compound  case  functional  remark  energy of the transition state with respect to the separated reactants [eV]  E_a from the adsorbed state [eV]
a-Si₃N₄ surface bearing 4.3 NH₂ groups and 4.3 NH groups per nm²  reaction [C2H3O2]* + Hf(NMe2)4 → NMe2* + [C2H3O2]Hf(NMe2)3 (Hf(NMe2)4 = tetrakis(dimethylamido)hafnium) at a full inhibitor layer of acetic acid (bound by AcOH + NH2* → C2H3O2* + NH3; 4.3 per nm²), less one molecule per cell,, lateral cell area: 1.16 nm²  optB88-vdW//r2SCAN+rVV10  not checked against measurements; from a constrained structure, not a true saddle; its edge-sharing tetrahedra may be unusually reactive; one patch of a glass that a learned potential made; the slab has a lower form  0.10  1.39